First-principles data

compound & case & theory & remark & result \\
\hline
the aqueous cleavage of the Si-Si bond of Si(OSiH3)(SiH3)(OH)-SiH3 (a cluster model of silicon with oxygen) by F⁻ & 3 further explicit waters, etchant at 1 mol/L, associative path & PBE0-D3(BJ)/SMD//B3LYP-D4 & this method missed its lab check & activation free energy at 25 °C (largest rise from the reactants or any earlier minimum) 49.7 kJ mol⁻¹; log10 of the per-bond transition state theory rate in s⁻¹ at 25 °C in 1 M etchant 4.1 \\
the aqueous cleavage of the Ge-O bond of Ge(OH)3-OGe(OH)3 (a cluster model of GeO2) by acid hydrolysis with H3O⁺ & 4 further explicit waters, etchant at 1 mol/L, an alternative to the lowest path found, associative path & r2SCAN-D4/SMD//B3LYP-D4 & this method missed its lab check; probably too high, as the hydronium must stay beside the bond & activation free energy at 25 °C (largest rise from the reactants or any earlier minimum) 37.0 kJ mol⁻¹ \\
acid hydrolysis of the Hf–O bond in the HfO$_{2}$ cluster model Hf(OH)$_{3}$-OHf(OH)$_{3}$ by aqueous H$_{3}$O⁺ & extra explicit H2O: 6, etchant: 1 mol/L, reaction type: hydrolysis & PBE0-D3(BJ)/SMD//B3LYP-D4 & this method missed its lab check; the metal has fewer neighbors than in many solids, so may react far more easily than its film; the metal may hold too few waters; ωB97M-V's barriers on metals are below measured ones; forms with a further bridge, which can be much lower, were left out & activation free energy at 25 °C (largest rise from the reactants or any earlier minimum) 63.7 kJ mol⁻¹; log10 of the per-bond transition state theory rate in s⁻¹ at 25 °C in 1 M etchant 1.6 \\
the aqueous oxidation of the Si-H bond of SiF3-H by H2O2 with NH3 & 3 further explicit waters, etchant at 1 mol/L, its parts already together, multistep oxidation & r2SCAN-D4/SMD//B3LYP-D4 & this method missed its lab check & ΔG‡ at 25 °C (maximum rise in G from the reactants or any prior on- or off-path minimum) 33.9 kJ mol⁻¹; log10 of the pseudo-first-order Eyring rate constant per bond in s⁻¹ at 25 °C and 1 mol/L preassociated etchant 6.9 \\
the aqueous cleavage of the B-O bond of B(OH)2-OSi(OH)3 (a cluster model of borosilicate glass) by F⁻ & 6 further explicit waters, etchant at 1 mol/L, associative path & ωB97M-V/C-PCM//B3LYP-D4 & this method missed its lab check & activation free energy at 25 °C (largest rise from the reactants or any earlier minimum) 57.3 kJ mol⁻¹; log10 of the per-bond transition state theory rate in s⁻¹ at 25 °C in 1 M etchant 2.8 \\
Si-Si bond cleavage in Si(SiH$_{3}$)(OH)$_{2}$-SiH$_{3}$ (a cluster model of silicon) by OH⁻ in aqueous solution & 2 additional explicit H₂O, etchant at 1 mol L⁻¹, associative reaction path & ωB97M-V/C-PCM//B3LYP-D4 & this method missed its lab check & activation free energy at 25 °C (largest rise from the reactants or any earlier minimum) 44.3 kJ mol⁻¹; log10 of the per-bond transition state theory rate in s⁻¹ at 25 °C in 1 M etchant 5.0 \\
aqueous-phase reaction of HF plus H$_{3}$O⁺ with the yttrium silicate model cluster Y(OH)$_{2}$(H$_{2}$O)–OSi(OH)$_{3}$ that breaks the Y–O bond & etchant conc. 1 M, its parts pre-associated, 3 added explicit waters, alternate to the lowest path located, metal takes up the entering group first & ωB97M-V/C-PCM//B3LYP-D4 & this method missed its lab check; the metal has fewer neighbors than in many solids, so may react far more easily than its film; the metal may hold too few waters; ωB97M-V's barriers on metals are below measured ones; forms with a further bridge, which can be much lower, were left out & activation free energy at 25 °C (largest rise from the reactants or any earlier minimum) 50.9 kJ mol⁻¹ \\
Ge–Ge bond scission in Ge(OH)$_{3}$-GeH$_{3}$ (Ge cluster model) by aqueous HF$_{2}$⁻ in the presence of NH$_{4}$⁺ & 3 additional explicit water molecules, 1 M preassociated etchant, associative pathway & PBE0-D3(BJ)/SMD//B3LYP-D4 & this method missed its lab check; ωB97M-V's barriers for Ge and SiGe are far above those from measured etch rates & activation free energy at 25 °C (largest rise from the reactants or any earlier minimum) 144.3 kJ mol⁻¹; log10 of the pseudo-first-order Eyring rate constant per bond in s⁻¹ at 25 °C and 1 mol/L preassociated etchant -12.5 \\
NH$_{4}$⁺-assisted Ge–Si cleavage by aqueous HF$_{2}$⁻ in the GeH(OH)$_{2}$-SiH$_{3}$ model of SiGe & 3 additional explicit water molecules, 1 M preassociated etchant, associative pathway & r2SCAN-D4/SMD//B3LYP-D4 & this method missed its lab check; ωB97M-V's barriers for Ge and SiGe are far above those from measured etch rates & activation free energy at 25 °C (largest rise from the reactants or any earlier minimum) 142.8 kJ mol⁻¹; log10 of the pseudo-first-order Eyring rate constant per bond in s⁻¹ at 25 °C and 1 mol/L preassociated etchant -12.2 \\
aqueous H$_{3}$PO$_{4}$ attack on the Sn-O bond joining Sn(OH)$_{3}$ and OIn(OH)$_{2}$(H$_{2}$O) in a cluster model of an In/Ga/Zn/Sn oxide like IGZO or ITO & 3 addl. explicit H2O, 1 M etchant, alt. path (not lowest found), ligand association at the metal first & ωB97M-V/C-PCM//B3LYP-D4 & this method missed its lab check; the metal has fewer neighbors than in many solids, so may react far more easily than its film; the metal may hold too few waters; ωB97M-V's barriers on metals are below measured ones; forms with a further bridge, which can be much lower, were left out & activation free energy at 25 °C (largest rise from the reactants or any earlier minimum) 73.4 kJ mol⁻¹ \\
the aqueous cleavage of the In-P bond of In(OH)2(H2O)-PH2 (a cluster model of InP) by acid hydrolysis with H3O⁺ & 1 further explicit water, etchant at 1 mol/L, hydrolysis & PBE0-D3(BJ)/SMD//B3LYP-D4 & this method missed its lab check; the metal has fewer neighbors than in many solids, so may react far more easily than its film; the metal may hold too few waters; with so few waters the barrier may be far off; ωB97M-V's barriers on metals are below measured ones & activation free energy at 25 °C (largest rise from the reactants or any earlier minimum) 91.9 kJ mol⁻¹; log10 of the per-bond transition state theory rate in s⁻¹ at 25 °C in 1 M etchant -3.3 \\
H$_{3}$O⁺-mediated hydrolytic rupture of the Hf–N bond of the oxidized hafnium nitride surface model Hf(OH)$_{3}$-NHHf(OH)$_{3}$ in aqueous acid & extra explicit H2O: 3, etchant: 1 mol/L, reaction type: hydrolysis & r2SCAN-D4/SMD//B3LYP-D4 & this method missed its lab check; the vibrations don't confirm a saddle; the metal has fewer neighbors than in many solids, so may react far more easily than its film; the metal may hold too few waters; ωB97M-V's barriers on metals are below measured ones; forms with a further bridge, which can be much lower, were left out & activation free energy at 25 °C (largest rise from the reactants or any earlier minimum) 51.1 kJ mol⁻¹; log10 of the per-bond transition state theory rate in s⁻¹ at 25 °C in 1 M etchant 3.8 \\
Si-H bond scission in SiF$_{3}$-H by OH⁻ with N(CH$_{3}$)$_{4}$⁺ in water & 3 additional explicit water molecules, 1 M preassociated etchant, associative pathway & ωB97M-V/C-PCM//B3LYP-D4 & this method missed its lab check; another path, with a much lower barrier, may be taken instead & activation free energy at 25 °C (largest rise from the reactants or any earlier minimum) 110.2 kJ mol⁻¹; log10 of the pseudo-first-order Eyring rate constant per bond in s⁻¹ at 25 °C and 1 mol/L preassociated etchant -6.5 \\
the aqueous cleavage of the Si-N bond of Si(OH)3-NHSiH3 (a cluster model of silicon nitride) by HF2⁻ & 6 further explicit waters, etchant at 1 mol/L, an alternative to the lowest path found, associative path & ωB97M-V/C-PCM//B3LYP-D4 & this method missed its lab check; ωB97M-V's Si-N barriers are far below those from measured etch rates & activation free energy at 25 °C (largest rise from the reactants or any earlier minimum) 57.1 kJ mol⁻¹ \\
Si–H bond-breaking reaction of the model silicon cluster SiH(SiH$_{3}$)F-H with HF$_{2}$⁻ in water & 3 additional explicit H₂O, etchant at 1 mol L⁻¹, associative reaction path & r2SCAN-D4/SMD//B3LYP-D4 & this method missed its lab check & activation free energy at 25 °C (largest rise from the reactants or any earlier minimum) 39.1 kJ mol⁻¹; log10 of the per-bond transition state theory rate in s⁻¹ at 25 °C in 1 M etchant 5.9 \\
cleavage of the SiH(OH)-Si back bond (the Si-Si bond) by water with NH$_{3}$ as helper on an edge of a ten-atom Si cluster capped with H, representing a Si(100) face, in aqueous solution & 3 extra explicit H2O, [etchant] = 1 M, direct route, no adduct & r2SCAN-D4/SMD//B3LYP-D4 & this method missed its lab check & activation free energy at 25 °C (largest rise from the reactants or any earlier minimum) 36.1 kJ mol⁻¹; log10 of the per-bond transition state theory rate in s⁻¹ at 25 °C in 1 M etchant 6.5 \\
the aqueous oxidation of the Si-Sb bond of SiH2(OH)-SbH2 (a cluster model of antimony-doped silicon) by H2O2 with NH3 & 3 further explicit waters, etchant at 1 mol/L, its parts already together, multistep oxidation & LC-ωPBE-D3(BJ)/SMD//B3LYP-D4 & this method missed its lab check & activation free energy at 25 °C (largest rise from the reactants or any earlier minimum) 50.5 kJ mol⁻¹; log10 of the pseudo-first-order Eyring rate constant per bond in s⁻¹ at 25 °C and 1 mol/L preassociated etchant 3.9 \\
Ti-O bond scission in TiF$_{3}$-OSi(OH)$_{3}$ (Ti silicate cluster model) by H$_{2}$O$_{2}$ in water without O-O bond cleavage & 3 addl. explicit H2O, 1 M etchant, alt. path (not lowest found), ligand association at the metal first & LC-ωPBE-D3(BJ)/SMD//B3LYP-D4 & this method missed its lab check; the metal has fewer neighbors than in many solids, so may react far more easily than its film; the metal may hold too few waters; ωB97M-V's barriers on metals are below measured ones; forms with a further bridge, which can be much lower, were left out & activation free energy at 25 °C (largest rise from the reactants or any earlier minimum) 29.7 kJ mol⁻¹ \\
aqueous Si(OSiH$_{3}$)(NH$_{2}$)$_{2}$-NHSiH$_{3}$ + H$_{3}$PO$_{4}$ + H$_{3}$O⁺ reaction (Si–N cleavage, silicon oxynitride cluster model) & 3 additional explicit water molecules, 1 M preassociated etchant, associative pathway & LC-ωPBE-D3(BJ)/SMD//B3LYP-D4 & this method missed its lab check; probably overstates the barrier, as another protonated group would leave first; ωB97M-V's Si-N barriers are far below those from measured etch rates & activation free energy at 25 °C (largest rise from the reactants or any earlier minimum) 42.3 kJ mol⁻¹; log10 of the pseudo-first-order Eyring rate constant per bond in s⁻¹ at 25 °C and 1 mol/L preassociated etchant 5.4 \\
aqueous etching of the Si-P bond in a SiF$_{3}$-PH$_{2}$ cluster modelling P-doped silicon by anionic OH⁻ & 3 additional explicit H₂O, etchant at 1 mol L⁻¹, associative reaction path & r2SCAN-D4/SMD//B3LYP-D4 & this method missed its lab check & activation free energy at 25 °C (largest rise from the reactants or any earlier minimum) 52.7 kJ mol⁻¹; log10 of the per-bond transition state theory rate in s⁻¹ at 25 °C in 1 M etchant 3.6 \\
aqueous-phase scission of the molybdenum–oxygen bond in MoO$_{2}$(OH)-OMoO$_{2}$OH (a molecular model for MoO$_{3}$) by the F⁻ ion & 4 additional explicit waters, etchant concentration 1 mol/L, via initial coordination of the entering group to the metal & ωB97M-V/SMD//B3LYP-D4 & this method missed its lab check; the metal has fewer neighbors than in many solids, so may react far more easily than its film; the metal may hold too few waters; ωB97M-V's barriers on metals are below measured ones; forms with a further bridge, which can be much lower, were left out & activation free energy at 25 °C (largest rise from the reactants or any earlier minimum) 41.3 kJ mol⁻¹; log10 of the per-bond transition state theory rate in s⁻¹ at 25 °C in 1 M etchant 5.5 \\
the aqueous cleavage of the Si-Si bond of SiH2-Si on an edge of a ten-atom cage cut from silicon and capped with H, as on a (100) face (a cluster model of silicon) by HF2⁻ with NH4⁺ & 3 further explicit waters, etchant at 1 mol/L, its parts already together, associative path & r2SCAN-D4/SMD//B3LYP-D4 & this method missed its lab check; rough, as its top isn't a saddle; B3LYP-D4 and ωB97M-V disagree, so the saddle may be misplaced & activation free energy at 25 °C (largest rise from the reactants or any earlier minimum) 108.0 kJ mol⁻¹; log10 of the pseudo-first-order Eyring rate constant per bond in s⁻¹ at 25 °C and 1 mol/L preassociated etchant -6.1 \\
HF-induced Si–Si bond scission in the silicon model cluster SiF$_{3}$–Si(OH)$_{3}$ in the aqueous phase & 3 additional explicit H₂O, etchant at 1 mol L⁻¹, associative reaction path & ωB97M-V/C-PCM//B3LYP-D4 & this method missed its lab check & ΔG‡ at 25 °C (maximum rise in G from the reactants or any prior on- or off-path minimum) 85.8 kJ mol⁻¹; log10 of the per-bond transition state theory rate in s⁻¹ at 25 °C in 1 M etchant -2.2 \\
aqueous Si–N cleavage in a silicon nitride cluster model (ring SiF$_{2}$NH(SiH$_{2}$NH), site SiF$_{2}$-NH, etching species HF$_{2}$⁻) & 3 additional explicit H₂O, etchant at 1 mol L⁻¹, associative reaction path & PBE0-D3(BJ)/SMD//B3LYP-D4 & this method missed its lab check; rough, as its top isn't a saddle; ωB97M-V's Si-N barriers are far below those from measured etch rates & activation free energy at 25 °C (largest rise from the reactants or any earlier minimum) 31.6 kJ mol⁻¹; log10 of the per-bond transition state theory rate in s⁻¹ at 25 °C in 1 M etchant 7.3 \\